[OFR2] Sc3As2Se (Immm): formation energy = -1.64 eV per atom
[DFT (LDA)] Hf2TaNbGe2 (Immm): formation energy = -0.66 eV per atom
[r²SCAN+SOC] Nb8AsP7 (Cmm2): formation energy = -1.07 eV per atom
[DFT (r2SCAN)] LiZrCu4 (F-43m): formation energy = -0.11 eV per atom
[r²SCAN+rVV10] Mn2FeSn (F-43m): formation energy = 0.08 eV per atom
[WC] Ta2HfMoP4 (Pmm2) (remark: doubtful: it includes the strain energy of another functional's geometry): formation energy = -0.98 eV per atom
[rVV10] ScPd2Cu (P4/mmm): formation energy = -0.70 eV per atom
[PET-OMat-S+D3(BJ) (machine-learned potential)] Cd7S2Se2Te3 (R3m): formation energy = -0.47 eV per atom